Computed values

Task: estimate the r2SCAN result for D023 TiAl3.
Answer: Drude plasma frequency in the a direction 4.3 eV and plasma frequency ωp along c 3.1 eV

Task: estimate the r2SCAN result for Cu2CdGeS4 in I-42m.
Answer: slope of Eg(T) at T = 300 K -0.24 meV/K, zero-point motion correction to the bandgap -80 meV, vibrational correction to the energy gap at 300 K including zero-point motion -116 meV, band gap shift ΔEg at 300 K relative to 0 K -36 meV and average ion-clamped dielectric constant 8.10

Q: What does r2SCAN give for intermetallic SrPtIn6 in #123?
A: The plasma energy ħω_p is 5.1 eV, the RMS Fermi speed is 0.93 ×10⁶ m/s, the N(EF) for both spins is 0.30 per eV per atom, the electron–phonon coupling constant λ is 0.39, the transport electron-phonon coupling constant is 0.37 and the phonon energy at which the cumulative transport electron-phonon coupling reaches half its total is 9.3 meV.

Q: What does r2SCAN + spin-orbit coupling give for holes in ZnSnP2 in P-4m2 (remark: The undoped crystal's own electrons and holes change the coefficient by 10 μV/K or more up to 10¹⁸ per cm³ at 900 K, and the second set's often at heavier doping and lower temperature too. Those values hang on the gap, and on giving electrons and holes the same relaxation time. r2SCAN usually makes a gap too narrow. HSE06 gives these bands a gap of 1.27 eV)?
A: The maximum PF/τ at 300 K with a Seebeck coefficient of at least 100 μV/K in magnitude is 14 ×10¹⁰ W/(m K² s).

Task: estimate the r2SCAN result for CuGeON in Pmc21 (at 600 K).
Answer: lattice thermal conductivity (kL) 11 W m-1 K-1, lattice thermal conductivity without isotope scattering 11 W m-1 K-1, polycrystalline lattice thermal conductivity (100 nm grain size) 7.0 W m-1 K-1, phonon thermal diffusivity 3.8 mm²/s, ρc_v 2.85 MJ/(m³ K) and heat-capacity-weighted relative anharmonic linewidth (% of phonon frequency) 2.2

Task: estimate the r2SCAN result for Cu2CdSiSe4 in #121.
Answer: wavenumber ν̃ of the most intense IR line 375 cm⁻¹, integrated intensity of the strongest infrared absorption band 675 km/mol, total IR intensity 1477 km/mol and frequency of the highest polar LO mode 421 cm⁻¹

Q: What does r2SCAN give for Mg2GeSiN4 in #31 (for T = 300 K)?
A: The frequency at 50% cumulative lattice thermal conductivity for 100 nm grains is 147 cm⁻¹ and the frequency at 90% cumulative lattice thermal conductivity for 100 nm grains is 336 cm⁻¹.

Q: What does r2SCAN+rVV10 and r2SCAN give for Sr2ZnSbAs in Cmc21?
A: The elastic constant C11 is 91.2 GPa, the elastic constant C12 is 29.7 GPa, the elastic constant C13 is 30.6 GPa, the elastic constant C22 is 70.5 GPa, the elastic constant C23 is 25.4 GPa and the elastic constant C33 is 68.4 GPa.

Q: What does r2SCAN + spin-orbit coupling give for holes in Al7BN8 in #8?
A: The Seebeck coefficient (1e+18 cm⁻³ doping, 300 K) is 566 μV/K, the Seebeck coefficient (1e+19 cm⁻³ doping, 300 K) is 369 μV/K, the Seebeck coefficient (1e+20 cm⁻³ doping, 300 K) is 184 μV/K and the Seebeck coefficient (1e+21 cm⁻³ doping, 300 K) is 88 μV/K.

Q: What does r2SCAN+rVV10 give for the calcium magnesium copper antimonide Ca3Mg2Cu2Sb4 in #164 (for T = 300 K)?
A: The lattice thermal conductivity (kL) is 3.1 W m-1 K-1, the lattice thermal conductivity without isotope scattering is 3.1 W m-1 K-1, the polycrystalline lattice thermal conductivity (100 nm grain size) is 2.2 W m-1 K-1, the phonon thermal diffusivity is 2.0 mm²/s, the ρc_v is 1.57 MJ/(m³ K) and the heat-capacity-weighted relative anharmonic linewidth (% of phonon frequency) is 1.6.

Task: estimate the r2SCAN + spin-orbit coupling result for electrons in praseodymium rhodium carbide PrRhC2 in #38 (remark: The undoped crystal's own electrons and holes change the coefficient by 10 μV/K or more up to 10²¹ per cm³ at 300 K, up to 10²¹ at 600 K and up to 10²¹ at 900 K, and the second set's often at heavier doping and lower temperature too. Those values hang on the overlap, and on giving electrons and holes the same relaxation time. r2SCAN can close a real gap).
Answer: Seebeck coefficient (1e+18 cm⁻³ doping, 900 K) -18 μV/K, Seebeck coefficient (1e+19 cm⁻³ doping, 900 K) -18 μV/K, Seebeck coefficient (1e+20 cm⁻³ doping, 900 K) -19 μV/K and Seebeck coefficient (1e+21 cm⁻³ doping, 900 K) -23 μV/K

Task: estimate the r2SCAN result for D022 VPt3.
Answer: phonon contribution to the Helmholtz free energy (T = 50 K) 26 meV atom⁻¹, phonon contribution to the Helmholtz free energy (T = 100 K) 21 meV atom⁻¹, phonon contribution to the Helmholtz free energy (T = 200 K) 0.0 meV atom⁻¹, phonon contribution to the Helmholtz free energy (T = 298 K) -33 meV atom⁻¹, phonon contribution to the Helmholtz free energy (T = 600 K) -178 meV atom⁻¹ and phonon contribution to the Helmholtz free energy (T = 1000 K) -430 meV atom⁻¹

Task: estimate the r2SCAN result for Mn2Fe(CN)6 in P-31m.
Answer: single-axis rms displacement u_rms (Mn, 298 K) 0.096 angstrom, single-axis rms displacement u_rms (Fe, 298 K) 0.078 angstrom, single-axis rms displacement u_rms (C, 298 K) 0.095 angstrom and single-axis rms displacement u_rms (N, 298 K) 0.115 angstrom

Q: What does r2SCAN + spin-orbit coupling give for the dysprosium iridium boride DyIr3B2 in #191 (remark: The undoped crystal's own electrons and holes change the coefficient by 10 μV/K or more up to 10²¹ per cm³ at 300 K, up to 10²¹ at 600 K and up to 10²¹ at 900 K, and the second set's often at heavier doping and lower temperature too. Those values, of which some even have their sign reversed, hang on the overlap, and on giving electrons and holes the same relaxation time. r2SCAN can close a real gap. In the DFT code and without spin-orbit coupling, HSE06 gives these bands no gap)?
A: The conductivity-to-relaxation-time ratio (undoped, a direction, 300 K) is 190 ×10¹⁸ per Ω m s, the conductivity-to-relaxation-time ratio (undoped, a direction, 600 K) is 190 ×10¹⁸ per Ω m s, the conductivity-to-relaxation-time ratio (undoped, a direction, 900 K) is 190 ×10¹⁸ per Ω m s, the undoped electrical conductivity over relaxation time along the c axis at 300 K is 670 ×10¹⁸ per Ω m s, the undoped electrical conductivity over relaxation time along the c axis at 600 K is 700 ×10¹⁸ per Ω m s and the undoped electrical conductivity over relaxation time along the c axis at 900 K is 710 ×10¹⁸ per Ω m s.

Q: What does HSE06 give for the rubidium vanadium chloride RbVCl3 in #194?
A: The ε_inf is 2.93, the refractive index n is 1.71, the birefringence is 0.115, the electronic zero-frequency reflectivity R(0) is 0.069 and the high-frequency polarizability α∞ is 11.8 Å³ per formula unit.

Q: What does HSE06 + spin-orbit coupling give for electrons in indium aluminum antimonide InAlSb2 in #160?
A: The Seebeck coefficient (1e+18 cm⁻³ doping, 300 K) is -263 μV/K, the Seebeck coefficient (1e+19 cm⁻³ doping, 300 K) is -172 μV/K and the Seebeck coefficient (1e+20 cm⁻³ doping, 300 K) is -81 μV/K.